Simulation summary

Within DFT (r2SCAN), BaSrCo4P8 in P4/mmm is found to have a crystallographic density D$_x$ of 5.014 g/cm^3, a mean nearest-neighbor separation of 2.303 Å, a lattice constant a of 6.577 Å, a unit-cell parameter c of 5.424 Å, an average distance from Ba to its 24 nearest neighbors of 3.469 Å and an average distance from Sr to its 24 nearest neighbors of 3.466 Å.

Within DFT (r2SCAN), RaBiSbO6 in C2 is found to have a crystallographic density D$_x$ of 6.954 g/cm^3, a mean nearest-neighbor separation of 2.105 Å, an average distance from Bi to its 6 nearest neighbors of 2.117 Å and an average distance from Sb to its 6 nearest neighbors of 2.005 Å.

KIn$_2$F$_7$ in #65 was studied in hybrid DFT (HSE06), where its crystallographic density D$_x$ equals 4.371 g/cm^3, its mean nearest-neighbor separation equals 2.196 Å, its lattice constant a equals 6.704 Å, its lattice parameter b equals 10.94 Å, its unit-cell parameter c equals 4.163 Å and its average distance from In to its 7 nearest neighbors equals 2.136 Å. As measured, KIn2F7 (P21/m) has a density of 4.58 g/cm³ (single crystal, measured density).

Within DFT (r2SCAN), Bi$_3$CuGeSe$_7$ in #173 is found to have a crystallographic density D$_x$ of 6.813 g/cm^3, a mean nearest-neighbor separation of 2.482 Å, a lattice constant a of 10.90 Å, a unit-cell parameter c of 6.235 Å and an average distance from Ge to its 4 nearest neighbors of 2.369 Å.

Cs2SrGe2Se4 in C2/m was studied in DFT (r2SCAN), where its crystallographic density D$_x$ equals 4.581 g/cm^3, its mean nearest-neighbor separation equals 2.829 Å, its lattice constant a equals 17.93 Å, its lattice parameter b equals 4.103 Å, its unit-cell parameter c equals 9.041 Å and its cell angle beta (conventional cell) equals 117.4 °.

Within DFT (r2SCAN), Zr$_{12}$AlGaO$_2$ in #148 is found to have a crystallographic density D$_x$ of 6.429 g/cm^3, a mean nearest-neighbor separation of 2.370 Å, a lattice constant a of 8.476 Å, a unit-cell parameter c of 15.24 Å, an average distance from Al to its 12 nearest neighbors of 3.137 Å and an average distance from Ga to its 12 nearest neighbors of 3.135 Å.

Within DFT (r2SCAN), Ba$_2$Au$_5$Sb$_3$ in #115 is found to have a crystallographic density D$_x$ of 9.853 g/cm^3, a mean nearest-neighbor separation of 2.900 Å, a lattice constant a of 5.256 Å, a unit-cell parameter c of 9.911 Å and an average distance from Sb to its 4 nearest neighbors of 2.865 Å.

Sc$_2$Cu$_4$Ni$_2$Ge in #12 was studied in DFT (r2SCAN), where its crystallographic density D$_x$ equals 7.090 g/cm^3, its mean nearest-neighbor separation equals 2.416 Å, its lattice constant a equals 8.609 Å, its lattice parameter b equals 5.082 Å, its unit-cell parameter c equals 5.794 Å and its cell angle beta (conventional cell) equals 99.21 °.

Ru$_4$TaNb$_3$C$_6$ in #1 was studied in DFT (r2SCAN), where its crystallographic density D$_x$ equals 9.345 g/cm^3, its mean nearest-neighbor separation equals 2.089 Å, its lattice constant a equals 5.395 Å, its lattice parameter b equals 6.127 Å, its unit-cell parameter c equals 6.130 Å and its average distance from Ta to its 5 nearest neighbors equals 2.220 Å.

AlInGa6Te6Se2 in Cm, monoclinic was studied in rev-vdW-DF2, where its crystallographic density D$_x$ equals 5.133 g/cm^3, its mean nearest-neighbor separation equals 2.564 Å, its lattice constant a equals 34.37 Å, its lattice parameter b equals 4.058 Å, its unit-cell parameter c equals 7.030 Å and its cell angle beta (conventional cell) equals 101.7 °.

Within DFT (PBEsol), Lu$_2$NbVO$_8$ in #5 is found to have a crystallographic density D$_x$ of 7.462 g/cm^3, a mean nearest-neighbor separation of 1.876 Å, a lattice constant a of 7.064 Å, a lattice parameter b of 10.84 Å, a unit-cell parameter c of 5.010 Å and a cell angle beta (conventional cell) of 133.9 °.

Al$_7$P$_4$SbAs$_2$ in #1 was studied in DFT (r2SCAN), where its crystallographic density D$_x$ equals 3.115 g/cm^3, its mean nearest-neighbor separation equals 2.402 Å, its lattice constant a equals 6.888 Å, its lattice parameter b equals 6.888 Å, its unit-cell parameter c equals 6.892 Å and its average distance from Sb to its 4 nearest neighbors equals 2.618 Å.